Computed values

Calculations on LiCo2P2 [I4/mmm] with WC yield a mean density of states in a window of roughly ±0.2 eV centred on EF of 0.546 states/eV per atom.